diamond cubic elemental silicon (space group No. 227) by HSE06+D3 => ΔHf 0.0 eV per atom